First-principles data

the reaction Ru(acac)(CO)2* → Ru(acac)(CO)* + CO* on Ru(0001) (acac: acetylacetonate) was studied in rev-vdW-DF2, where its Ru-C separation at the saddle point for the dissociating bond equals 2.89 Å, its absolute value of the transition-state imaginary frequency, frozen slab equals 71 cm^-1, its transition-state net Bader charge of the adsorbate equals -0.74 e and its E_ZPE(TS) − E_ZPE(IS) equals -0.01 eV.